DFT results

| crystal | space group | method | remark | ΔH_mix relative to K4InBr5 (I4/m) and K4InI5 (I4/m) [meV per atom] |
|---|---|---|---|---|
| BrI4InK4 | Cm, no. 8 | DFT-HSE06 | doubtful: it includes the strain energy of another functional's geometry | 4.616 |